Simulation summary

With DFT (PBEsol), we obtain for BaBr6NiZn (space group P312) (remark: without LO-TO splitting) a highest optical phonon frequency at Γ of 190 1/cm.
With DFT (PBEsol), we obtain for InScSe2 (space group Amm2) a lowest zone-center optical phonon frequency (negative if imaginary) of 62.55 1/cm.
Calculations on Al2AsIn2P3 (space group P-4m2) with DFT-LDA yield a formation energy of -0.37 eV per atom.
With DFT-LDA, we obtain for Ag2ZnBr4 (space group I-4) a formation energy of -0.74 eV per atom.
Calculations on ordered Sc0.75Al0.25N (space group Pm-3m) (at 5 GPa) with GW (G0W0@HSE06) yield a calculated smallest direct gap of 1.734 eV.
Calculations on BeCd4Se3Te2 (space group Imm2) with HSE06 hybrid DFT (remark: doubtful: it includes the strain energy of another functional's geometry) yield a formation energy of -0.64 eV per atom.
Calculations on CN2Ti3 (space group Immm) with BEEF-vdW yield a formation energy of -1.43 eV per atom.
With SevenNet-l3i5 (machine-learned potential), we obtain for NiRhScSi2 (space group I-4m2) a lowest zone-center optical phonon frequency (negative if imaginary) of 130.0 1/cm.